Calculated properties

Formula & Space group & Case & Theory & Remark & Result & experimental value \\
\hline
alpha-MoSi2 & I4/mmm & +2% (110) biaxial strain & AM05 & - & density of states N(E) averaged over approximately EF ± 0.2 eV 0.099 states/eV per atom & - \\
gamma-CuTi-type TiAg & - & uniaxial strain ε = +0.75% along [100] & DFT (LDA) & - & density of states N(E) averaged over approximately EF ± 0.2 eV 0.424 states/eV per atom; average Fermi velocity 4.294 10⁵ m/s; energy relative to the unstrained structure 0.277 meV per atom; longitudinal stress in uniaxial tension (+) or compression (−) 1.071 GPa & - \\
MoReP2Br2 & P-6m2 & - & DFT-r2SCAN & - & density of states N(E) averaged over approximately EF ± 0.2 eV 0.559 states/eV per atom & - \\
MnNiB2P2 & Pm & -1.2% biaxial strain in the (010) plane & DFT-PBEsol & - & density of states N(E) averaged over approximately EF ± 0.2 eV 0.412 states/eV per atom; degree of spin polarisation around EF -5.31 %; highest spin moment of any atom 1.481 μ_B; energy relative to the unstrained structure 3.292 meV per atom; average in-plane stress (tensile positive) -4.177 GPa & - \\
Mn2P & P-62m & FM & DFT (LDA) & doubtful: it relaxed to a cell whose proportions differ from the given one's by over 8% & density of states N(E) averaged over approximately EF ± 0.2 eV 1.069 states/eV per atom; degree of spin polarisation around EF -14.13 %; highest spin moment of any atom 1.784 μ_B & Mn2P (hexagonal, P-62m): ordered moment 1.68 μB (for Mn, 4.2 K, Mn II site) \\
Rh2CdSn & Fm-3m & at a pressure of 7.5 GPa & DFT-PBE & - & density of states N(E) averaged over approximately EF ± 0.2 eV 0.608 states/eV per atom; average Fermi velocity 3.813 10⁵ m/s & - \\
ZrN & P63/mmc & - & DFT-PBE & - & density of states N(E) averaged over approximately EF ± 0.2 eV 0.275 states/eV per atom; Hill shear modulus 143.3 GPa; isotropic Young's modulus in the Voigt–Reuss–Hill (VRH) scheme 359.9 GPa; elastic stiffness c11 472.7 GPa; elastic stiffness c12 139.4 GPa; elastic stiffness c13 118.8 GPa & ZrN (fcc, Fm-3m): Young's modulus 510 GPa; ZrN (rock salt, Fm-3m): shear modulus 153 GPa (average shear modulus) \\
Ni2Cu3 & C2/m & -4.5% (001) biaxial strain & DFT (LDA) & doubtful: the average over energy may be far from the value at the Fermi level itself, and can even change the other way & density of states N(E) averaged over approximately EF ± 0.2 eV 0.721 states/eV per atom & - \\
RhAuSn2 & P-3m1 & - & BLYP & - & density of states N(E) averaged over approximately EF ± 0.2 eV 0.566 states/eV per atom; average Fermi velocity 6.737 10⁵ m/s & - \\
NiZnSe2 & R-3m & - & DFT-r2SCAN & - & density of states N(E) averaged over approximately EF ± 0.2 eV 0.657 states/eV per atom; average Fermi velocity 4.803 10⁵ m/s & - \\
NbGe2Sb & R3m & - & DFT-PBEsol & - & density of states N(E) averaged over approximately EF ± 0.2 eV 0.572 states/eV per atom; average Fermi velocity 3.546 10⁵ m/s & - \\
AuCu2Sn & Amm2 & +1% (001) biaxial strain & DFT-PBE & - & density of states N(E) averaged over approximately EF ± 0.2 eV 0.288 states/eV per atom; energy relative to the unstrained structure 0.103 meV per atom; average in-plane stress (tensile positive) 0.425 GPa & - \\